First-principles data

Compound; Symmetry; Method; Volume [Å³/atom]
Ge2PSc6Se3; No. 12; DFT-r2SCAN; 20
Se6Ti3V; No. 148; DFT-r2SCAN; 21
LiNbPt6; P4/mmm; DFT-r2SCAN; 15
KMnO2; No. 11; r2SCAN+U; 15
Ra2VSi2O8; P4bm; r2SCAN+U; 15
AgK2Np2Se6; No. 2; r2SCAN+rVV10; 31
AuBa2; No. 225; DFT-r2SCAN; 42
AlCu2Ni; No. 59; DFT-r2SCAN; 12